DFT results

a Ga dangling bond (backed by three N) with added NH2 near the interface of Al2O3 on Al0.25Ga0.75N(0001), 0.8 Å into the Al0.25Ga0.75N from interface 1, the Ga face, (0001), of Al0.25Ga0.75N against Al2O3
functional: HSE06 hybrid DFT
remark: one site in one model; the site was built around H, so may be tight; a lower structure may be missing; the passivant also bonds to other atoms; its depth differs with its charge; not checked against measurements
ΔE_pass vs. N2 and H2 molecules, Fermi level at the Al0.25Ga0.75N midgap (exothermic < 0): -0.51 eV
ΔE_pass for NH3 → 1/2 H2 passivation (exothermic < 0), E_F at midgap of Al0.25Ga0.75N: 0.60 eV